Q: What does r²SCAN give for AgPtF₆ (space group #2)?
A: The mean atomic volume is 13.6 Å³/atom.

Q: What does r²SCAN give for Sr₂Rh₂O₇ (space group #227)?
A: The mean atomic volume is 12.9 Å³/atom.

Task: estimate the r²SCAN result for LaSc₃Zn₄ (space group #123).
Answer: mean atomic volume 20.5 Å³/atom

Q: What does r2SCAN+rVV10 give for ordered La₃SiTe₁.₅S₀.₅ (space group #12)?
A: The mean atomic volume is 31.3 Å³/atom.